Calculated properties

We ran r²SCAN with HSE06 band edges on the S vacancy (V_S) in AuBaFS [Cmme, #67] (growth conditions giving the lowest defect formation energy) and found that its defect formation energy of the +2 charge state for EF at the valence band edge is 2.19 eV, its defect formation energy of the +1 charge state for EF at the valence band edge is 1.72 eV, its defect formation energy of the 0 charge state for EF at the valence band edge is 1.71 eV, its defect formation energy of the -1 charge state for EF at the valence band edge is 3.64 eV and its defect formation energy of the -2 charge state for EF at the valence band edge is 5.31 eV. We ran r²SCAN with HSE06 band edges on the Mg vacancy (V_Mg) in MgN2Zn2 [P-3m1, #164] (in equilibrium with the host's decomposition products) (remark: further charges may be stable) and found that its defect formation energy of the +2 charge state for EF at the valence band edge is 2.43 eV, its defect formation energy of the 0 charge state for EF at the valence band edge is 2.37 eV, its defect formation energy of the -1 charge state for EF at the valence band edge is 2.39 eV and its defect formation energy of the -2 charge state for EF at the valence band edge is 2.44 eV. We ran r²SCAN with HSE06 band edges on the Zn vacancy (V_Zn) in N4WZn3 [Pmn21, #31] (2a site at x = 0, y = 0.17, z = 0, in equilibrium with the competing phases the host would decompose into) (remark: further charges may be stable) and found that its defect formation energy of the -1 charge state for EF at the valence band edge is 5.97 eV and its defect formation energy of the -2 charge state for EF at the valence band edge is 6.73 eV. We ran r²SCAN with HSE06 band edges on a Ca antisite on the Zn site (Ca_Zn) in CaP2SrZn [Cmc21, #36] (growth conditions giving the lowest defect formation energy) and found that its defect formation energy of the 0 charge state for EF at the valence band edge is 0.88 eV.